Calculated properties

formula  symmetry  method  ΔHf [eV/atom]
RbBeAs  C2/m, monoclinic  r²SCAN+rVV10  -0.6
HfNb2P  Cmcm, orthorhombic  DFT-r2SCAN  -0.8
C26H26N2O3S  P1  r²SCAN+rVV10  -0.1
LiNpF6  Fm-3m, cubic  DFT-r2SCAN  -3.5
C4HN7O3  P21/c  r²SCAN+rVV10  0.3
Sc4IrTe  Pnma  DFT-r2SCAN  -0.9
Cs6HCl2F3  C2/m  r²SCAN+rVV10  -2.3
SrPdBi2  Cmcm, orthorhombic  r²SCAN+rVV10  -0.6
Sc3ZnAl2  P4/mmm, tetragonal  DFT-r2SCAN  -0.5
ordered Cs0.5Rb0.5CoCl3  C2/c, monoclinic  r²SCAN+U+rVV10  -1.5
SrMg4Au2  P42/mnm, tetragonal  DFT-r2SCAN  -0.5
KCuMoCl6  C2/c, monoclinic  r²SCAN+U+rVV10  -1.3